Crystal & Symmetry & Functional & Result \\
\hline
BaPdRhO6 & P312 & hybrid DFT (HSE06) & calculated least direct gap 1.20 eV \\
Co$_3$O$_6$Sr & No. 12 & hybrid DFT (HSE06) & calculated least direct gap 2.80 eV \\
Br$_5$CdRbTl$_2$ & No. 140 & r²SCAN+rVV10 & calculated least direct gap 2.85 eV; calculated band gap with spin-orbit coupling 2.63 eV \\
Na$_6$O$_6$W & No. 148 & hybrid DFT (HSE06) & calculated least direct gap 4.51 eV; calculated band gap with spin-orbit coupling 4.47 eV; calculated least direct gap with spin-orbit coupling 4.48 eV \\